Computed values

## Ga6AlInAs6Sb2 (Pm, no. 6)
r2SCAN results
ΔEf: -0.38 eV per atom